{"formula": "RbBa₂GaTe₄", "sg": "Pnma, No. 62", "xc": "r2SCAN+rVV10", "magnetic moment per atom [Bohr magnetons per atom]": 0.00}
{"formula": "Na₄RuGe", "sg": "P4/nmm, No. 129", "xc": "r2SCAN", "magnetic moment per atom [Bohr magnetons per atom]": 0.00}
{"formula": "Li₁₀Bi₄Te₃", "sg": "P4/mmm, No. 123", "xc": "r2SCAN+rVV10", "magnetic moment per atom [Bohr magnetons per atom]": 0.00}
{"formula": "RbPrZnS₃", "sg": "Cmcm, No. 63", "xc": "r2SCAN+rVV10", "remark": "4f moments left out", "magnetic moment per atom [Bohr magnetons per atom]": 0.00}
{"formula": "KInBr₂", "sg": "Cmcm, No. 63", "xc": "HSE06+D3", "magnetic moment per atom [Bohr magnetons per atom]": 0.00}
{"formula": "Sc4BC4", "sg": "I4/mmm", "xc": "r2SCAN", "magnetic moment per atom [Bohr magnetons per atom]": 0.00}
{"formula": "In₂SeS", "sg": "P2₁2₁2₁, No. 19", "xc": "r2SCAN+rVV10", "magnetic moment per atom [Bohr magnetons per atom]": 0.00}
{"formula": "CdGa2SiP4", "sg": "I-4", "xc": "r2SCAN", "magnetic moment per atom [Bohr magnetons per atom]": 0.00}